| compound | symmetry | method | mixing enthalpy with respect to R3m H3OI and R3m H3OCl [meV per atom] |
|---|---|---|---|
| H6O2ICl | R3m | RPA@r2SCAN | 14.37 |